Computed values

At the harmonic transition-state theory on RPBE//rev-vdW-DF2 level, the reaction SiF3N(CH3)2* → SiF2N(CH3)2* + F* on Si-terminated ZrSi2(021) (axes c < a < b) (remark: the reactant is unbound in this method, so this means little) shows a log10 of the forward rate coefficient in s⁻¹ at 200 °C of 5.1, a log10 of the forward rate coefficient in s⁻¹ at 300 °C of 6.3 and a log10 of the forward rate coefficient in s⁻¹ at 400 °C of 7.2. According to r²SCAN+rVV10, a wurtzite Al0.67Sc0.33N(0001) capacitor with short-circuited Pt(111) electrodes (8 cation planes thick, ordered alloy with zigzag chains of the rarer cation, fcc Pt strained to fit the film, abrupt single-domain model, with Sc in place of all the outermost cations at its top interface, polarized toward the top interface, planes counted from the interface that the polarization points away from) (remark: not checked against measurements) has a layer-averaged cation Bader charge (cation layer 1) of 2.23 e, a layer-averaged cation Bader charge (cation layer 2) of 2.22 e, a layer-averaged cation Bader charge (cation layer 3) of 2.22 e, a layer-averaged cation Bader charge (cation layer 4) of 2.23 e, a layer-averaged cation Bader charge (cation layer 5) of 2.23 e and a layer-averaged cation Bader charge (cation layer 6) of 2.22 e. At the HSE level, the Te self-interstitial in zinc-blende cadmium telluride [No. 216] (net spin 1 μB at charge +1 and 0 μB at charge 0) (remark: other motions may carry the capture; such barriers missed their lab check, and real ones can be far lower) shows a Marcus-theory energy barrier to electron capture, initial charge +1 of 0.78 eV. According to harmonic transition-state theory on rev-vdW-DF2, adsorbed Ru(acac)2(CO)2 → adsorbed Ru(acac)(CO)2 + adsorbed acac on Ru(10-15) pre-covered by Al at 5.9 nm⁻² (1.69 nm² cell, acac: acetylacetonate) (remark: this method missed its lab check on clean surfaces' barriers; the barrier may be too high, as the path starts above the reactants' lowest state; an earlier saddle may be higher; may be too fast, as any rise to the separated fragments isn't counted) has a log10 of the forward rate coefficient in s⁻¹ at 200 °C of 6.8, a log10 of the forward rate coefficient in s⁻¹ at 300 °C of 7.7, a log10 of the forward rate coefficient in s⁻¹ at 400 °C of 8.4 and a base-10 logarithm of the reactive sticking coefficient at 300 °C of 0.0. At the DD-r²SCAN level, a F-for-O substitution neighboring an In vacancy in bixbyite indium(III) oxide [No. 206] (on the In site with 6 O neighbours at a mean 2.19 Å, net spin 2 μB at charge +2 and 1 μB at charge +1) (remark: the same atoms are lower as another defect; such barriers missed their lab check, and real ones can be far lower) shows a ΔE_b for electron capture, q = +2 (classical, from potential energy curves along the configuration coordinate) of 0.30 eV and a Marcus-theory energy barrier to electron capture, initial charge +2 of 0.34 eV. At the r²SCAN level, a Ga atom (bonded to 4 O; 3.68 Å from the defect) at an O vacancy (charge +2; the missing O was bonded to 1 In and 2 Ga; nearest metals Ga at 1.7 Å, Ga at 2.0 Å, In at 2.5 Å, Ga at 3.0 Å and Ga at 3.0 Å) in a-InGaO (In:Ga = 1:2) (remark: not checked against measurements; a learned potential made the glass; without the cell's charged background, about 0.2 eV higher per unit of positive charge; with the core hole its sign may differ) shows an initial-state chemical shift of the Ga 1s binding energy from its mean in the defect-free film of 0.21 eV and a change in the atom's initial-state Ga 1s binding energy on introducing the defect of 0.04 eV. At the HSE06 on r²SCAN geometries level, an O atom (bonded to 1 In and 2 Zn; 3.96 Å from the defect) at interstitial H (charge -1; as a hydroxyl; nearest metals Zn at 2.4 Å, In at 2.5 Å, Zn at 2.7 Å, In at 2.9 Å and In at 3.0 Å) in In-Ga-Zn oxide (amorphous, 2:1:2 metal atomic ratio) (remark: such values missed their lab check; a learned potential made the glass; it may ionize in a larger cell; metals trap two of the electrons, and in HSE06 such forms are almost never as stable as charge +1) shows an electric quadrupole coupling constant C_Q of the O-17 nucleus of 5.40 MHz. According to r²SCAN, a Ga atom (neighbours O at 1.82, 1.84, 1.87 and 1.90 Å; nearest metal Zn at 2.77 Å; 4.67 Å from the defect) at an O vacancy holding one H (charge 0; as H on metal; the missing O was bonded to 1 Ga and 2 Zn; nearest metals Zn at 1.6 Å, Ga at 1.9 Å, Zn at 1.9 Å, Zn at 3.1 Å and Zn at 3.5 Å) in amorphous Ga-Zn oxide (Ga:Zn = 1:5) (remark: a learned potential made the glass; it may ionize in a larger cell; this form is never the stable one in HSE06) has a s-orbital spin population in the atom's PAW sphere of 0.004 electrons, a p component of the local spin magnetization in the PAW sphere of 0.003 electrons and a local d spin magnetization in the PAW sphere of 0.001 electrons. According to harmonic transition-state theory on optB88-vdW//rev-vdW-DF2, the reaction SiH3CH3* → CH3* + SiH3* on Si-terminated CoSi2(111) precovered with 5.4 CH3 per nm² (1.12 nm² cell) (remark: the same calculation in rev-vdW-DF2 missed its lab check on clean surfaces' barriers; the surface itself rearranges; the layer rearranges into a lower form than its reference) has a log10 of the reverse rate constant in s⁻¹ at 300 °C, per site at unit coverages of -9.7. At the HSE level, a substitutional In impurity neighboring a substitutional In impurity in germanium-I (net spin 0 μB at charge 0 and 1 μB at charge -1) (remark: the pair isn't bound at some charges; such energies were too low in their lab check) shows a vertical transition energy for radiative electron capture, initial charge state 0 of 0.34 eV, a vertical electron photoionization energy of the defect in charge state -1 of 0.62 eV, an E_em for hole capture at q = -1 (vertical, if radiative) of 0.17 eV and a vertical photoionisation energy for hole release from charge state 0 of 0.45 eV. At the PBEsol ΔSCF on r²SCAN+rVV10 geometries level, a Cl atom (bonded to 2 La of the surface; accepting 2 H bonds from O) of reacted HCl (split into Cl (on La) and H (on O)) on hydroxyl-covered hexagonal La2O3(0001) bearing 10.0 OH groups per square nanometer (coverage 0.83 per nm²) (remark: not checked against measurements; one of several forms of this termination; the surface is metastable, as it has a lower form; other products may be lower; a little less sure, as it converged slowly) shows an E_B(Cl 2p3/2) − E_B(Cl 2p3/2, Cl bonded to H in HCl gas) of -5.60 eV. At the HSE06 (partly with r²SCAN force constants) + T-matrix and Boltzmann transport level, a Pb-for-Ga substitution in α-gallium nitride (charge -1, no free-carrier scattering, 1e20 defects/cm³, averaged over directions) (remark: the same calculation in r2SCAN missed its lab check on dopants that give free carriers; the defect's scattering is probably a little low) shows a phononic thermal conductivity k_ph at 200 K of 102 W/mK, a phononic thermal conductivity k_ph at 400 K of 63.5 W/mK and a phononic thermal conductivity k_ph at 600 K of 48.5 W/mK.